First-principles data

## ZnNiPtO₄ (Imma)
r2SCAN+U results
rms displacement of Zn along the a axis at 298 K: 0.084 Å
root mean square displacement (RMSD) of Zn along the crystallographic b axis at 298 K: 0.069 Å
rms displacement of Zn along c at 298 K: 0.074 Å
rms displacement of Ni along the a axis at 298 K: 0.067 Å
root mean square displacement (RMSD) of Ni along the crystallographic b axis at 298 K: 0.065 Å
rms displacement of Ni along c at 298 K: 0.066 Å

## Ta10Ga6N (P-31m)
r2SCAN results
rms displacement of Ta along c at 298 K: 0.062 Å
rms vibrational amplitude of tantalum in a direction perpendicular to c at 298 K: 0.057 Å
rms displacement of Ga along c at 298 K: 0.076 Å
rms vibrational amplitude of gallium in a direction perpendicular to c at 298 K: 0.058 Å
rms displacement of N along c at 298 K: 0.071 Å
rms vibrational amplitude of nitrogen in a direction perpendicular to c at 298 K: 0.065 Å